Computed values

HSE06 predicts that Cd_In (site 2 of 2) in KScIn₂Br₆ [R3, No. 146] (1 in 6) has a calculated largest eigenvalue gap in the neighborhood of the Fermi level of 1.422 eV, a calculated E_LUMO − E_HOMO of 0.748 eV, a total spin magnetic moment of the cell of 1 μ_B and a maximum atom-resolved spin moment of 0.344 μ_B.
HSE06 gives Ag₂CuTaTe₄ [P4̄2m, No. 111] a calculated largest eigenvalue gap in the neighborhood of the Fermi level of 1.822 eV and a calculated E_LUMO − E_HOMO of 1.822 eV.